Simulation summary

Q: What does MACE-MPA-0 (machine-learned potential) give for Fe$_6$C$_3$N$_2$ (No. 166) (remark: doubtful: it relaxed to a cell whose proportions differ from the given one's by over 8%)?
A: The Voigt–Reuss–Hill shear modulus is 17.19 GPa, the VRH Young's modulus is 49.76 GPa, the c$_{11}$ is 188.4 GPa, the c$_{12}$ is 158.1 GPa, the c$_{13}$ is 136.2 GPa and the c$_{33}$ is 175.9 GPa.

Q: What does HSE06 give for PbGeSeO$_6$ (No. 149) ([0001] axis strained uniaxially by -0.75%)?
A: The cell parameter a is 4.917 Å, the c lattice constant is 5.476 Å, the density is 6.586 g/cm³, the mean nearest-neighbor separation is 1.891 Å, the min. Pb–1NN distance is 2.546 Å and the longest center-to-vertex distance in the Pb coordination polyhedron is 2.546 Å.

Q: What does SevenNet-l3i5 (machine-learned potential) give for BiHfSr$_2$O$_6$ (No. 14)?
A: The bulk modulus is 131 GPa.

Task: estimate the BEEF-vdW result for Co$_4$NbB$_2$ (No. 65) (spin polarization neglected).
Answer: DOS near E$_F$ (about ±0.2 eV) 1.254 states/eV per atom